Simulation summary

## diffusion of the interstitial C along the coincidence interface of C54 TiSi2(001) with N-terminated wurtzite AlN(000-1), 4 surface cells matched to 9, twisted by 0.1°, AlN under 2.5% and 1.9% strain, shortest axis taken as a and longest as c
RPBE results
remark: the same calculation in r2SCAN missed its lab check; an idealized interface
migration energy along [110]: 1.79 eV
Em in the plane, perpendicular to [110]: 1.98 eV
excess migration barrier over bulk for the easiest direction: 0.96 eV
migration barrier in the easiest direction minus the bulk's, plus the segregation energy: -1.20 eV

## Mo3Si (space group Pm-3n), Ru migration by the interstitial mechanism
DFT-r2SCAN results
remark: not checked against measurements
migration energy for three-dimensional diffusion: 1.52 eV
solution energy at the highest saddle point, relative to bulk Ru: 7.54 eV

## tetragonal N₃Ta₄ (space group I4/mmm), Irᵢ migration, vacancy-ordered B1 superstructure
DFT-r2SCAN results
remark: not checked against measurements; the ideal crystal is unstable in this method
migration energy in the (001) plane: 3.09 eV
upper limit on the migration energy for diffusion in all three dimensions: 4.75 eV
solution energy at the highest saddle point, relative to bulk Ir: 8.37 eV

## hexagonal tantalum diboride (space group P6/mmm), manganese diffusion via vacancies, substitutional on the Ta site, paired with V_Ta
RPBE on r²SCAN geometries results
remark: not checked against measurements; an upper bound; activation energies built on it missed their lab check
migration energy in the (001) plane: 4.92 eV
upper limit on the migration energy for diffusion in all three dimensions: 6.86 eV
highest saddle-point energy for solute jumps, relative to the most stable solute–vacancy pair: 1.76 eV